With SOGGA, we obtain for monoclinic Ba4Mo2S5O3 (C2/m, #12) (remark: doubtful: it includes the strain energy of another functional's geometry) a Ba2MoO4–Ba2MoS4 mixing energy (I4/mmm endmembers as reference) of 14.85 meV/atom.